AsH3 adsorbed on the Ir(111)(2×2)-O surface with O in fcc hollows at 1/4 ML, adsorbed as the whole molecule, 0.98 per square nanometre / vdW-DF2 / minimum As-Ir distance between adsorbate As and surface Ir 2.49 Å